DFT results

With our DFT code (PBEsol), we obtain for Si: the Si(001) surface with 1 Hf, 1 N and 1 H added, and 1 Si removed, structure 9f955c an energy relative to the starting structure of -0.48 eV.
Calculations on Mg3PdGe4O12(2-11) surface (P1) with r²SCAN yield a surface energy per unit area of 1.15 J m⁻².
Calculations on GaP with 1×10¹⁵ cm⁻³ Be at +0.5% strain with VASP (r2SCAN) (remark: the next with an even envelope) yield a next-level splitting of 28.9 meV.
With GGA-PBE, we obtain for Y2PdCu(111) surface (Fm-3m) a workfunction of 2.99 eV.